First-principles data

When Sc$_{2}$MgC$_{4}$ (P2/m, monoclinic) is calculated with r2SCAN, the mass per unit volume is 3.16 g/cm^3, the cohesive energy per atom is 5.96 eV per atom and the electronic density of states at the Fermi level N(E$_{F}$) is 0.093 per eV per atom.

We ran r2SCAN on AgGaGeSiP$_{4}$ (I$\bar{4}$, tetragonal) and found that its mass per unit volume is 4.16 g/cm^3, its formation energy ΔE$_{cp}$ relative to the most competing phases is 15 meV/atom and its cohesive energy per atom is 3.67 eV per atom.

We ran r2SCAN+U on Y$_{2}$Ni$_{2}$O$_{7}$ (Fd$\bar{3}$m, cubic) and found that its mass per unit volume is 5.73 g/cm^3 and its formation energy ΔE$_{cp}$ relative to the most competing phases is 66 meV/atom.

We ran r2SCAN on Cs2SnO3 (C2/m) and found that its mass per unit volume is 4.89 g/cm^3, its formation energy ΔE$_{cp}$ relative to the most competing phases is 89 meV/atom and its cohesive energy per atom is 3.85 eV per atom.

When CuBe$_{2}$CoO$_{4}$ (R3m, rhombohedral) is calculated with r2SCAN+U, the mass per unit volume is 5.11 g/cm^3 and the formation energy ΔE$_{cp}$ relative to the most competing phases is 17 meV/atom.

We ran PBEsol on Zr$_{6}$NbN$_{8}$ (Fm$\bar{3}$m, cubic) and found that its mass per unit volume is 6.83 g/cm^3, its formation energy ΔE$_{cp}$ relative to the most competing phases is 16 meV/atom and its electronic density of states at the Fermi level N(E$_{F}$) is 0.28 per eV per atom.

We ran r2SCAN on Nb$_{7}$MoC$_{8}$ (Fm$\bar{3}$m, cubic) and found that its mass per unit volume is 7.85 g/cm^3, its formation energy ΔE$_{cp}$ relative to the most competing phases is 43 meV/atom, its cohesive energy per atom is 7.51 eV per atom and its electronic density of states at the Fermi level N(E$_{F}$) is 0.34 per eV per atom.

We ran r2SCAN on Pa$_{2}$PbC (P$\bar{3}$m1, trigonal) and found that its mass per unit volume is 12.98 g/cm^3, its formation energy ΔE$_{cp}$ relative to the most competing phases is 36 meV/atom, its cohesive energy per atom is 6.15 eV per atom and its electronic density of states at the Fermi level N(E$_{F}$) is 1.01 per eV per atom.

When Zr2As3Se7 (P21/m) (no spin) is calculated with rev-vdW-DF2, the mass per unit volume is 5.37 g/cm^3 and the electronic density of states at the Fermi level N(E$_{F}$) is 0.373 per eV per atom.

We ran r2SCAN on Hg$_{2}$Si$_{3}$O$_{8}$ (P2$_{1}$/c, monoclinic) and found that its mass per unit volume is 5.01 g/cm^3, its formation energy ΔE$_{cp}$ relative to the most competing phases is 41 meV/atom and its cohesive energy per atom is 5.07 eV per atom.

We ran r2SCAN on hexagonal diamond silicon (P6$_{3}$/mmc, hexagonal) and found that its mass per unit volume is 2.32 g/cm^3, its formation energy ΔE$_{cp}$ relative to the most competing phases is 13 meV/atom and its cohesive energy per atom is 4.66 eV per atom. Measurements on Si (Fd-3m) find a density of 2.3 g/cm³ (298 K, rounded value) and a cohesive energy of 4.63 eV per atom (experimental).

When Y$_{7}$O$_{6}$F$_{9}$ (P2/c, monoclinic) (spin polarisation off) is calculated with r2SCAN, the mass per unit volume is 5.09 g/cm^3 and the cohesive energy per atom is 6.68 eV per atom.

When MnPd$_{3}$ (P6$_{3}$/mmc, hexagonal) is calculated with r2SCAN, the mass per unit volume is 10.37 g/cm^3, the formation energy ΔE$_{cp}$ relative to the most competing phases is 23 meV/atom, the cohesive energy per atom is 4.22 eV per atom and the electronic density of states at the Fermi level N(E$_{F}$) is 0.81 per eV per atom.

When LiAg3 (I4/mmm) is calculated with r2SCAN, the mass per unit volume is 8.28 g/cm^3, the formation energy ΔE$_{cp}$ relative to the most competing phases is -3 meV/atom, the cohesive energy per atom is 2.66 eV per atom and the electronic density of states at the Fermi level N(E$_{F}$) is 0.27 per eV per atom.

We ran r2SCAN+U on Fe$_{2}$O(PO$_{4}$) (C2/c, monoclinic) and found that its mass per unit volume is 4.11 g/cm^3 and its formation energy ΔE$_{cp}$ relative to the most competing phases is 2 meV/atom. Experimentally, Fe2O(PO4) (α, Pnma) has a density of 4.039 g/cm³ (single crystal).

We ran r2SCAN on gold (Au) (I$\bar{4}$3d, cubic) and found that its mass per unit volume is 18.37 g/cm^3, its formation energy ΔE$_{cp}$ relative to the most competing phases is 24 meV/atom, its cohesive energy per atom is 3.40 eV per atom and its electronic density of states at the Fermi level N(E$_{F}$) is 0.35 per eV per atom. Measurements on Au (Fm-3m) find a density of 19.3 g/cm³ (pure) and a cohesive energy of 3.8 eV per atom (heat of sublimation).